Q: What does r2SCAN give for KAlTe2 (I4/mcm)?
A: The shear modulus is 14 GPa and the Young's modulus is 34 GPa.

Q: What does r2SCAN give for VNi15Al4 (P4/mmm)?
A: The energy of the cheapest swap of two unlike atoms is -0.15 eV.

Q: What does r2SCAN give for a (100)-oriented Al16Pd7Sc6 surface (Fm-3m)?
A: The surface energy is 1.56 J/m².

Task: estimate the r2SCAN result for a neutral O vacancy in Cu2NiO4 (C2/c) (O-rich).
Answer: formation energy 0.75 eV

Q: What does the study of adsorption in HSE06+D4 (starting from r2SCAN's structures) give for a (001)-oriented Mo2VTi2 surface (I4/mmm)?
A: The adsorption energy of H by HSE06+D4 is -1.00 eV, the adsorption energy of N by HSE06+D4 is -3.36 eV and the adsorption energy of H less that of N by HSE06+D4 is 2.36 eV.

Task: estimate the r2SCAN result for Al2Ba3Ge3 (Pnma).
Answer: bulk modulus 35 GPa

Q: What does r2SCAN give for CuNiBa6 (P-31c)?
A: The net magnetic moment is 0.06 μB per atom.

Q: What does r2SCAN give for the (010) surface of Mg2CdTe3 (Cc)?
A: The ionization potential is 5.99 eV.

Task: estimate the r2SCAN result for the point defect H_{i} in InCu6Ge (Pmm2).
Answer: binding energy of one added H atom -0.61 eV, volume that one added H atom takes up 6.0 Å³ and change of the cell's net moment with one H atom added 0.00 μB

Task: estimate the r2SCAN+U result for Mn3Li2O7 (P-1).
Answer: formation energy -2.02 eV per atom

Task: estimate the r2SCAN result for the point defect V_{Cu}[0] in sulvanite-type TaCu3S4 (P-43m).
Answer: change of the net moment by a vacancy 0.00 μB

Q: What does r2SCAN give for InAg4 (Pnma)?
A: The volume is 18.2 Å³ per atom.

Task: estimate the r2SCANh result for Mg16Ge7Si8CN32 (P1).
Answer: volume 10.9 Å³ per atom

Q: What does r2SCAN give for YLi4As2 (R-3m)?
A: The density is 3.73 g/cm³, the energy above competing phases is 34 meV/atom, the cohesive energy is 3.27 eV/atom and the states at Fermi level is 0.24 per eV per atom.

Q: What does r2SCAN+rVV10 give for Bi8Zn3La4 (I-42m)?
A: The volume is 29.3 Å³ per atom.

Q: What does HSE06+D3 give for SnIn2ZnAs4 (I-42m)?
A: The net magnetic moment is 0.00 μB per atom.

Q: What does r2SCAN give for a (116)-oriented AlGaMg surface (I4_1/amd)?
A: The work function is 3.80 eV.

Task: estimate the r2SCAN result for Ga8HfC7 (R-3m).
Answer: volume 12.3 Å³ per atom

Task: estimate the r2SCAN result for Ti4N (P2/m).
Answer: shear modulus 81 GPa and Young's modulus 206 GPa

Q: What does the study of adsorption in HSE06+D4 (starting from r2SCAN's structures) give for a (1110)-oriented Cd5OS4 surface (I-4m2) (remark: at this coverage)?
A: The adsorption energy of H by HSE06+D4 is -0.33 eV.

Task: estimate the r2SCAN result for VAc3N5 (I4/mcm).
Answer: density 8.98 g/cm³, energy above competing phases -51 meV/atom, cohesive energy 5.71 eV/atom and states at Fermi level 0.32 per eV per atom

Q: What does r2SCAN give for the (110) surface of VAs (Cmcm)?
A: The surface energy is 1.45 J/m².

Q: What does r2SCAN give for CsSmGeS4 (P212121) (remark: 4f levels left out)?
A: The theoretical band gap is 2.88 eV.

Q: What does r2SCAN+rVV10 give for Bi5InCd2 (Cm)?
A: The density is 9.72 g/cm³, the energy above competing phases is 105 meV/atom, the cohesive energy is 2.16 eV/atom and the states at Fermi level is 0.40 per eV per atom.

Task: estimate the r2SCAN+rVV10 result for a neutral Ag vacancy in Tl2Ag2GeTe4 (Ibam).
Answer: change of the net moment by a vacancy 0.00 μB

Q: What does HSE06 give for InBeLa3S7 (P6_3)?
A: The theoretical least direct gap is 2.66 eV and the theoretical band gap with spin-orbit coupling is 2.52 eV.

Task: estimate the r2SCAN result for Ni2MgY2 (P4/mbm).
Answer: formation energy -0.32 eV per atom

Task: estimate the r2SCAN result for GaZn3Sr (I4mm).
Answer: density 5.85 g/cm³, energy above competing phases 22 meV/atom, cohesive energy 2.14 eV/atom and states at Fermi level 0.42 per eV per atom

Q: What does r2SCAN+rVV10 give for double perovskite UMgSr2O6?
A: The net magnetic moment is 0.00 μB per atom.

Q: What does G₀W₀@r2SCAN (with r2SCAN's spin-orbit coupling added) give for Cs3P2I9 (P-3m1)?
A: The theoretical least direct gap by G0W0 with spin-orbit coupling is 1.83 eV and the theoretical excess of the least direct gap over the band gap by G0W0 with spin-orbit coupling is 0.08 eV.

Task: estimate the r2SCAN+rVV10 result for PbLa3O (Pm-3m).
Answer: energy of the cheapest swap of two unlike atoms 3.04 eV

Task: estimate the r2SCAN+rVV10 result for AlKF4 (P2_1/m).
Answer: formation energy -3.69 eV per atom